{"compound": "Sc6Pt5", "space_group": "Immm, no. 71", "method": "r2SCAN", "formation energy [eV/atom]": -1.22}
{"compound": "Cs2KCoCl6", "space_group": "Immm, no. 71", "method": "r2SCAN+U+rVV10", "average electron effective mass [m_e]": 28.00}